Within GFN1-xTB (tight binding), Ge5C in P-62m is found to have a density of states within about 0.4 eV of the Fermi level of 0.067 states/eV per atom.